formula & space group & method & γ_surf [J/m²] \\
\hline
Y8SnTa3O21(11-1) slab & C2 & r2SCAN meta-GGA & 1.08 \\
Mn2Fe3GeSi2(110) slab & Cmcm & r2SCAN meta-GGA & 1.67 \\